r²SCAN gives LiMgB4 (P6/mmm) a G-modulus of 96 GPa and a Young's modulus (Y) of 228 GPa.